r²SCAN+rVV10 predicts that tetragonal UCs4Se4 (I-42m, #121) has a volume per atom of 43.8 Å3/atom.